Calculated properties

* fluorinated monoclinic HfO2(-111), with 18.3 F per nm², surface Hf atom (bonded to 3 O and 4 F, and to O of the adsorbate; 2.1 Å below the adsorbate-free surface's top heavy atom) beside intact adsorbed H2O, coverage 0.76 per nm²: HSE06 ΔSCF on r2SCAN+rVV10 geometries (remark: its lab check passed, but had no case like this; the surface is metastable, as it has a lower form; a bond of the surface opens; less sure for a transition metal in a compound) ΔEB(Hf 4f7/2) relative to the substrate line 1.13 eV